Simulation summary

| Compound | Symmetry | System | Functional | Remark | Result |
|---|---|---|---|---|---|
| BaSbSe₂F | No. 2 | (001) slab | RPBE | - | RPBE adsorption energy of H 0.98 eV |
| Sr3Hf2O7 | Pbcn | - | HSE06 | - | calculated band gap Eg 5.85 eV |
| Hf3Zn3N | Fd-3m | face: (1 1 1) | r²SCAN | - | surface energy γ of the (111) face with its energetically favored termination 1.74 J/m² |
| CsDyO₂ | No. 194 | - | r²SCAN | 4f levels left out | calculated band gap Eg 3.31 eV |